DFT results

MnP-type zirconium monotelluride, (110)-oriented surface, d_slab = 5.0 Å
functional: v2-sregTM
E_vac − E_F: 4.01 eV

Ca4Zn3In in I4/mmm, neutral Ca vacancy, 32-atom cell, from the pure elements
functional: HSE06
remark: doubtful: it includes the strain energy of another functional's geometry
E_form: 1.47 eV

ScAgTe2 in R3m, neutral Te monovacancy (VTe) (4-fold site), supercell size: 28 atoms
functional: evGW@r²SCAN
calculated maximum gap around the Fermi energy: 1.703 eV
calculated occupied-unoccupied gap: 1.703 eV

MgMn2Cl6 in C2/m
functional: rVV10
remark: not the ground state
G_Hill: 12.30 GPa
E_VRH: 31.80 GPa
largest atomic spin magnetic moment: 4.489 μ_B
Poisson's ratio (Voigt–Reuss–Hill average): 0.293